Simulation summary

- gas-phase adduct of NbBr$_5$ with H$_2$O$_2$ preceding protonolysis to Nb(OOH)Br$_4$ and HBr, 2S+1 = 1: ωB97X-D3(BJ) H-Br distance (bond that the reaction forms) 2.40 Å, H-Br Mayer bond order (bond that the reaction forms) 0.07
- the transition state of the gas-phase addition WOCl4 + HBr → W(OH)BrCl4, singlet path: ωB97X-D3(BJ) H-Br distance (breaking bond) 1.65 Å, H-Br Mayer bond order (breaking bond) 0.57, W-Br distance (forming bond) 2.76 Å, W-Br Mayer bond order (forming bond) 0.55, H-O distance (forming bond) 1.28 Å, H-O Mayer bond order (forming bond) 0.35
- TiBr$_2$Cl$_2$ + HCl → TiBrCl$_3$ + HBr protolysis transition state in the gas phase, via the spin-singlet route: ωB97X-D3(BJ) H-Br distance (forming bond) 1.69 Å, H-Br Mayer bond order (forming bond) 0.45